Simulation summary

hybrid DFT (HSE06) run on Sc2NiSb [Amm2] finished: volume = 20.0 Å3/atom